compound; case; functional; remark; result
gas-phase ion-pair formation e⁻ + Ni(MeCp)H → Ni(MeCp)⁺ + H⁻ + e⁻; -; ωB97M-V//ωB97X-D3(BJ); "not checked against measurements; a ground state's spin is unsure"; thermochemical threshold energy at 0 K 8.77 eV
amorphous In-Ga-Zn-O (In:Ga:Zn = 2:1:2); "In atom (neighbours O at 2.06, 2.07, 2.13 and 2.13 Å; nearest metal Zn at 3.14 Å; 1.91 Å from the defect) at an O vacancy (charge +1; the missing O was bonded to 1 In, 1 Ga and 1 Zn; nearest metals Zn at 1.8 Å, In at 1.9 Å, Ga at 2.4 Å, Zn at 3.0 Å and In at 3.3 Å)"; HSE06 on r2SCAN geometries; "not checked against measurements; a learned potential made the glass; this method's Ga and In couplings were 30 to 70% too small in two measured radicals; the isotropic part lacks core polarization; this form is never the stable one in HSE06"; "isotropic ¹¹⁵In hyperfine coupling 997 MHz; principal ¹¹⁵In hyperfine value (smallest in size) 955 MHz; principal ¹¹⁵In hyperfine value (middle in size) 958 MHz; principal ¹¹⁵In hyperfine value (largest in size) 1079 MHz"